orthorhombic K2MnS2 (space group Ibam); r2SCAN+rVV10 shifted to the HSE06 gap; direct-transition absorption onset at α = 1 × 10⁴ cm⁻¹: 3.86 eV; theoretical E_onset − Eg: 0.21 eV; direct-transition absorption onset at α = 10 × 10⁴ cm⁻¹: 4.06 eV; direct contribution to the absorption coefficient at 589 nm: 0.00 per μm; theoretical maximum power conversion efficiency of a 0.5 μm thick solar cell from direct absorption: 0.2 %
Rb3Ce2AcSe6 (space group C2/m); r2SCAN+rVV10 shifted to the HSE06 gap; direct-transition absorption onset at α = 1 × 10⁴ cm⁻¹: 3.32 eV; theoretical E_onset − Eg: 0.21 eV; direct-transition absorption onset at α = 10 × 10⁴ cm⁻¹: 5.10 eV; direct contribution to the absorption coefficient at 589 nm: 0.00 per μm; theoretical maximum power conversion efficiency of a 0.5 μm thick solar cell from direct absorption: 1.0 %
monoclinic GaCl3 (space group C2/m); r2SCAN+rVV10 shifted to the HSE06 gap; direct-transition absorption onset at α = 1 × 10⁴ cm⁻¹: 5.67 eV; theoretical E_onset − Eg: 0.05 eV; direct-transition absorption onset at α = 10 × 10⁴ cm⁻¹: 6.17 eV; direct contribution to the absorption coefficient at 589 nm: 0.00 per μm; theoretical maximum power conversion efficiency of a 0.5 μm thick solar cell from direct absorption: 0.0 %
orthorhombic Cs2CoSe2 (space group Ibam); r2SCAN+rVV10 shifted to the HSE06 gap; direct-transition absorption onset at α = 1 × 10⁴ cm⁻¹: 3.27 eV; theoretical E_onset − Eg: 0.08 eV; direct-transition absorption onset at α = 10 × 10⁴ cm⁻¹: 3.30 eV; direct contribution to the absorption coefficient at 589 nm: 0.00 per μm; theoretical maximum power conversion efficiency of a 0.5 μm thick solar cell from direct absorption: 2.4 %